Calculated properties

Calculations on ordered LiBr0.5Cl0.5 [R-3m] (2 + 2 superlattice) with HSEsol yield a calculated VBM–CBM gap of 6.07 eV.

Calculations on Cu4CoNiSn2 [C2/m] (2 + 2 superlattice) with DFT-LDA (remark: doubtful) yield a maximum local spin moment of 0.000 μ_B.